Calculations on Sc3NiCu2 in Cmmm with DFT-PBEsol yield a bulk modulus of 105 GPa.
Calculations on InNi2Sb in P-6m2 with PET-OMat-S (machine-learned potential) (remark: without LO-TO splitting) yield a highest zone-center phonon frequency of 245 cm⁻¹.